Simulation summary

OsAl3 [P42/mnm] by DFT-r2SCAN => electronic permittivity by r2SCAN 14.55
MnFe2B4 [Immm] by DFT-r2SCAN => volume 7.9 Å³ per atom
MgGa2GeN4 [Pmn21] by DFT-HSE06 => energy of formation -0.59 eV per atom
Zr3Ni3Sb4 [I-43d] by DFT-HSE06 => theoretical least direct gap 0.90 eV
Fe6Ti4O15 [P-1] by r2SCAN+U => density 4.85 g/cm³, energy above competing phases 13 meV/atom
PdS2Cl6 [P-1] by rev-vdW-DF2 => volume 25.2 Å³ per atom
AsClF2 [Ama2], (010) surface by DFT-r2SCAN => ionization potential 8.25 eV
CaGeO3 (calcium metagermanate) [R-3m] by DFT-HSE06 => net moment 0.00 μB per atom
GdVO4 (gadolinium vanadate) [I41/amd] by DFT-r2SCAN => density 5.48 g/cm³, energy above competing phases -215 meV/atom, cohesive energy 6.58 eV/atom [expt.: density = 5.48 g/cm³ (zircon, single crystal)]
Cd4Te3Se [Pmm2] by HSE06, with r2SCAN's spin-orbit correction => theoretical band gap in the photodiode 1.18 eV
Ca4S3 [R-3m] by r2SCAN+rVV10 => density 2.37 g/cm³, energy above competing phases 43 meV/atom, cohesive energy 4.67 eV/atom, states at Fermi level 0.18 per eV per atom
Er2Sc3S6 (131) [C2/m] by DFT-r2SCAN => surface energy 0.65 J/m²
HgCd3S4 [P-43m] by ensemble Monte Carlo (on r2SCAN's valleys corrected by HSE06) => mean velocity of electrons over their first 50 nm at 100 kV/cm 2.76 10⁷ cm/s, drift velocity of electrons at 100 kV/cm 1.43 10⁷ cm/s
Ta2NbPt3 [Pmma] by DFT-r2SCAN => density 17.82 g/cm³, energy above competing phases 4 meV/atom, cohesive energy 7.26 eV/atom, states at Fermi level 0.47 per eV per atom
beta-bismuth niobate by DFT-r2SCAN => lattice thermal conductivity along a at 300 K by the Boltzmann equation in r2SCAN 2.01 W/(m K), lattice thermal conductivity along b at 300 K by the Boltzmann equation in r2SCAN 1.91 W/(m K), lattice thermal conductivity along c at 300 K by the Boltzmann equation in r2SCAN 1.72 W/(m K), free path beyond which half of the heat is carried at 300 K by the Boltzmann equation in r2SCAN 12.9 nm, mean lattice thermal conductivity with one isotope of each element at 300 K by the Boltzmann equation in r2SCAN 1.87 W/(m K), share of the heat-carrying phonons' scattering that is by four-phonon collisions at 300 K by the Boltzmann equation in r2SCAN 12.5 %
Zn4OS3 [P-43m] by DFT-r2SCAN => net moment 0.00 μB per atom